DFT results

Crystal	Symmetry	Case	Functional	Remark	Net spin moment of the cell [μB]	Largest spin moment on one atom [μB]
Rb2MnI6	Fm-3m	neutral vacant I site (VI), supercell of 36 atoms	PBEsol	doubtful: the moment doesn't fit the electron count, so bands are partly filled on this k-mesh	13.23	3.665